DFT results

| Compound | Space group | System | Method | Calculated lowest direct bandgap [eV] |
|---|---|---|---|---|
| LuCN2F | Cmcm, orthorhombic | - | DFT-LDA | 2.755 |
| ordered Ga0.5Al0.5N | P3m1, trigonal | under biaxial strain of +2.4% in the (10-10) plane | hybrid DFT (HSE06) | 3.742 |